Computed values

Calculations on the (011) surface of MnPS3 in C2/m (ending in half a plane of S over half a plane of S, MnP, half a plane of S and 2 S) with r2SCAN+rVV10 yield an outer atoms move out from slab middle (S) of -0.03 Å. Calculations on ZnAl₂GeN₄(1 0 1) in I-42m (terminated by half a plane of Zn, with N beneath, from the bulk band edges) with HSE06 yield an electron affinity of 2.33 eV.